Calculated properties

At the PBEsol0 level, Vac_In^{×} (next to 1 As and 3 Sb) in In3Al4AsSb6 (space group R3m) (42-atom cell) (remark: doubtful) shows a net spin magnetic moment per cell of 0.000 μB and a largest local spin magnetic moment μ_spin of 0.288 μB.
At the MACE-MPA-0 (machine-learned potential) level, a neutral Ga vacancy (site 1 of 7) in Mg3Ga13 (space group Amm2) (32-atom cell, Mg-rich) shows an energy of formation of 0.2 eV.
According to DFT (LDA), Sr5Ca3Ni2S12 (space group R32) (remark: doubtful: it includes the strain energy of another functional's geometry) has an E_f of -1.8 eV/atom.
According to DFT (LDA), Cd3Zn2S3Se2(100) surface (space group Imm2) (8.1 Å film) has an IP of 5.8 eV.
According to HISS, Zn2WO4(001) surface (space group C2/c) (10.8 Å film) (remark: doubtful: the cells may differ in a second way, such as a distortion that only some of them made, so their differences needn't come from the stated change) has an EA of 2.9 eV.
According to DFT-PBEsol, MgTiOs2 (space group Cmmm) has a θ_D from elastic constants of 352.4 K.
At the optPBE-vdW level, LaN2(010) surface (space group C2/c) (8.2 Å film) shows a theoretical E_gap of 0.0 eV.
According to DFT-HSE06, Ag_Sr (site 2 of 2) in α-SrSiO3 (1 in 6) has a lattice parameter a of 12.32 Å, a lattice parameter b of 6.988 Å, a cell parameter along the c axis of 11.05 Å, a doped-site bond distance d_avg, averaged over the 8 nearest neighbours of 2.603 Å and a relative change in mean atomic volume of -2.504 %.
According to DFT-r2SCAN, NbVB(001) surface (space group I4/mmm) (19.5 Å film) has a theoretical E_gap of 0.0 eV.
At the PBEsol+D3 level, La2OS2(010) surface (space group Cmc2_1) (15.3 Å film) shows a theoretical E_g (direct) of 2.042 eV.
At the HISS+SOC level, the (100) surface of Cs2HgClBr3 (space group Immm) (10.9 Å film) shows an IP of 6.1 eV.
According to DFT-r2SCAN, ScIn3Ga2Al4N10 (space group C2) has an E_f of -1.0 eV/atom.
According to DFT-PBEsol, C substituting for N (site 3 of 8) in Hf3Zr2V3N8 (space group R3m) (12.5% C) has a lattice parameter a of 3.115 Å, a cell parameter along the c axis of 59.88 Å and a relative change in mean atomic volume of 0.451 %.
At the r²SCAN-L level, Y_K (site 1 of 2) in K3Ta2PbO9 (space group P-3m1) (1 in 6) (remark: doubtful: it includes the strain energy of another functional's geometry) shows a ΔE_sub of -6.8 eV.
According to r²SCAN+SOC, Ti4Mo3(001) surface (space group C2/m) (10.4 Å film) (remark: doubtful: it includes the strain energy of another functional's geometry) has a surface energy per unit area of 2.5 J/m^2.
According to DFT-PBEsol, Pd substituting for Au (site 1 of 2) in AuCuSn2 (space group P-1) (1 in 6) has a ΔE_sub of -0.7 eV.